First-principles data

compound; space group; case; functional; remark; result
WMo2S6; Cm, No. 8; nanosheet, 1 monolayer; HSE12+SOC; -; valence band maximum below the vacuum level 6.29 eV
TiBr2I; Amm2, No. 38; neutral iodine self-interstitial, 32-atom supercell, elemental reference states; r2SCAN; doubtful: it includes the strain energy of another functional's geometry; defect formation energy 1.65 eV
Al8Si; I4/mmm, No. 139; -; r2SCAN; -; "length of lattice vector a 8.390 Å; unit-cell parameter c 3.994 Å; ρ_calc 2.881 g/cm3; average nearest-neighbor distance ⟨dNN⟩ 2.786 Å; separation of the closest pair of atoms 2.784 Å"
YPt2Al; P6_3/mmc, No. 194; (11-20) facet, film thickness 10.8 Å; PBEsol; -; calculated bandgap energy 0.00 eV